The reaction Co(CO)3(NO) → Co(CO)2(NO)* + CO* on bare ruthenium(0001) (in-plane cell area 1.01 nm²) was studied in rev-vdW-DF2//r2SCAN+rVV10 (remark: r2SCAN+rVV10 missed its lab check on barriers; the saddle may be that of another motion), where its activation barrier relative to the adsorbed state equals 0.17 eV and its transition-state energy relative to the separated reactants equals -3.36 eV. The reaction OH* + OctSH → C8H17S* + H2O (OctSH = 1-octanethiol) on amorphous HfO2 with 6.7 OH/nm² (in-plane cell area 2.39 nm²) was studied in rev-vdW-DF2//r2SCAN+rVV10 (remark: r2SCAN+rVV10 missed its lab check on barriers; a lower path may exist; one patch of a glass that a learned potential made), where its activation barrier relative to the adsorbed state equals 0.56 eV and its transition-state energy relative to the separated reactants equals -0.71 eV.